Simulation summary

PBEsol predicts that Ta5Nb2Ru7 [P4/mmm] (+3% biaxial strain in the (001) plane) has a lattice constant a of 3.113 Å, a lattice constant c of 22.96 Å, a ρ of 13.42 g cm⁻³, an average distance from each atom to its closest neighbor of 2.700 Å, a minimum first-shell distance around Ta of 2.641 Å and a longest Ta–X distance (X = first-shell neighbor) of 3.298 Å. PBEsol predicts that MgHgW2O8 [P2] has a hole effective mass (harmonic mean over directions) of 1.997 m0. PBE gives Sc5InN6 [P2/m] a theoretical E_g of 0.54 eV. PBE predicts that SbBP2 [P-4m2] has a formation enthalpy of 0.15 eV atom⁻¹.